Computed values

1. Sr$_{2}$IrRhZn$_{4}$ (Amm2, #38): HSE06 electronic DOS in a window of about ±0.2 eV centered on the Fermi energy 0.430 states/eV per atom
2. WMo5N3 (P3m1), +3% biaxial strain in the (0001) plane: vdW-DF-C09 electronic DOS in a window of about ±0.2 eV centered on the Fermi energy 0.634 states/eV per atom
3. La$_{4}$Co$_{2}$ZnCd$_{2}$ (Pm, #6), -3% (001) biaxial strain: r2SCAN electronic DOS in a window of about ±0.2 eV centered on the Fermi energy 0.792 states/eV per atom, strain-induced change in total energy 10.02 meV atom⁻¹, direction-averaged in-plane stress σ$_{ip}$ (positive for tension) -2.000 GPa
4. Ti$_{2}$W$_{2}$Co$_{2}$NiPt (Cmmm, #65), +1% (001) biaxial strain, out-of-plane dimension fixed: vdW-DF-cx electronic DOS in a window of about ±0.2 eV centered on the Fermi energy 0.978 states/eV per atom
5. Ga$_{2}$Bi$_{2}$Se$_{5}$ (P$\bar{3}$m1, #164): LDA electronic DOS in a window of about ±0.2 eV centered on the Fermi energy 0.227 states/eV per atom
6. Mo (Fd$\bar{3}$m, #227): HSE06 electronic DOS in a window of about ±0.2 eV centered on the Fermi energy 0.801 states/eV per atom
7. Mo$_{3}$Rh$_{2}$Cu$_{3}$ (R32, #155): LDA electronic DOS in a window of about ±0.2 eV centered on the Fermi energy 0.767 states/eV per atom
8. ordered CuTe$_{0.5}$S$_{0.5}$ (Cmc2$_{1}$, #36): vdW-DF-cx electronic DOS in a window of about ±0.2 eV centered on the Fermi energy 0.239 states/eV per atom
9. Ti$_{2}$PtCuAl$_{2}$ (P$\bar{6}$m2, #187): HSE06 electronic DOS in a window of about ±0.2 eV centered on the Fermi energy 0.560 states/eV per atom
10. Au$_{5}$In$_{2}$Sn$_{2}$ (P$\bar{3}$m1, #164), under 0.5 GPa pressure: LDA (remark: doubtful: it relaxed to a cell whose proportions differ from the given one's by over 8%) electronic DOS in a window of about ±0.2 eV centered on the Fermi energy 0.302 states/eV per atom
11. SrLi$_{2}$Cu (Cmcm, #63): HSE06 (remark: doubtful) electronic DOS in a window of about ±0.2 eV centered on the Fermi energy 0.462 states/eV per atom
12. NiPt$_{6}$In (P4/mmm, #123), +2% (100) biaxial strain: WC electronic DOS in a window of about ±0.2 eV centered on the Fermi energy 1.336 states/eV per atom
13. Pt2Si3 (P63/mmc), +0.5% uniaxial strain along [11-20]: AM05 electronic DOS in a window of about ±0.2 eV centered on the Fermi energy 0.294 states/eV per atom
14. Ba2HfTaO6 (P4/mmm), +2% biaxial strain in the (110) plane: PBEsol electronic DOS in a window of about ±0.2 eV centered on the Fermi energy 0.237 states/eV per atom, strain-induced change in total energy 12.72 meV atom⁻¹, direction-averaged in-plane stress σ$_{ip}$ (positive for tension) 7.253 GPa
15. Pb$_{2}$PdO$_{3}$ (Immm, #71): vdW-DF-cx electronic DOS in a window of about ±0.2 eV centered on the Fermi energy 0.145 states/eV per atom
16. C15 UAl$_{2}$, uniaxially strained by +2.4% along [001], zero transverse strain: PBEsol electronic DOS in a window of about ±0.2 eV centered on the Fermi energy 1.806 states/eV per atom, spin polarization around the Fermi energy 40.92 %, largest single-site spin moment (m$_{max}$) 2.048 Bohr magnetons, strain-induced change in total energy 6.649 meV atom⁻¹, uniaxial stress (tension positive) 4.542 GPa
17. Ni3In (P63/mmc), spins alternating (0001) planes: PBEsol electronic DOS in a window of about ±0.2 eV centered on the Fermi energy 1.411 states/eV per atom, largest single-site spin moment (m$_{max}$) 0.000 Bohr magnetons, E − E(FM start) 2.52 meV per Ni atom
18. VPt$_{2}$Se$_{3}$Te$_{3}$ (P3m1, #156): HSE06+D3(BJ) electronic DOS in a window of about ±0.2 eV centered on the Fermi energy 0.197 states/eV per atom, spin polarization around the Fermi energy 23.19 %, largest single-site spin moment (m$_{max}$) 1.989 Bohr magnetons
19. Ca8Co (Fm-3m), -0.75% uniaxial strain along [110]: HSE06 (remark: doubtful) electronic DOS in a window of about ±0.2 eV centered on the Fermi energy 0.585 states/eV per atom
20. Sr$_{2}$Cu$_{3}$O$_{5}$ (Cmmm, #65): r2SCAN electronic DOS in a window of about ±0.2 eV centered on the Fermi energy 0.311 states/eV per atom
21. Sc2Se3 (Immm), on the lattice of Ag2Se3: PBEsol electronic DOS in a window of about ±0.2 eV centered on the Fermi energy 0.715 states/eV per atom
22. ZrNbN (P4/nmm): r2SCAN electronic DOS in a window of about ±0.2 eV centered on the Fermi energy 0.465 states/eV per atom, G$_{Hill}$ 106.8 GPa, Young's modulus (Voigt–Reuss–Hill average) 273.7 GPa, stiffness matrix element C11 319.5 GPa, stiffness matrix element C12 144.6 GPa, stiffness matrix element C13 139.5 GPa
23. VMoPtNi (Pmmm, #47): SCAN electronic DOS in a window of about ±0.2 eV centered on the Fermi energy 0.838 states/eV per atom, avg. Fermi velocity v$_{F}$ 3.219 10⁵ m/s
24. TiMo$_{4}$Cu (F$\bar{4}$3m, #216): LDA electronic DOS in a window of about ±0.2 eV centered on the Fermi energy 1.218 states/eV per atom